HISS predicts that rhombohedral PtNiGe2Si2 (R-3m, no. 166) (uniaxially strained by +2.4% along [0001]) has a cell volume per atom of 15 A^3/atom.
OFR2 gives orthorhombic Na3LiCl4 (Imm2, no. 44) (remark: doubtful: the cell isn't fully relaxed) a cell volume per atom of 24 A^3/atom.
MS-PBEl predicts that orthorhombic TaWRu3 (Cmcm, no. 63) has a cell volume per atom of 15 A^3/atom.
GGA-PBEsol predicts that trigonal ZnHgSeTe (P3m1, no. 156) (+3% biaxial strain parallel to (001)) has a cell volume per atom of 29 A^3/atom.
GGA-PBEsol predicts that monoclinic Ba4SbICl4 (Cm, no. 8) has a cell volume per atom of 37 A^3/atom.
DFT-LDA gives rhombohedral Ca2BiBr (R-3m, no. 166) (uniaxially strained by -1% along [0001]) a cell volume per atom of 30 A^3/atom.
BLYP predicts that rhombohedral BaSrF2 (R-3m, no. 166) (-1.5% biaxial strain parallel to (0001)) has a cell volume per atom of 29 A^3/atom.
N12-SX predicts that tetragonal HgPbSe2 (P-4m2, no. 115) has a cell volume per atom of 35 A^3/atom.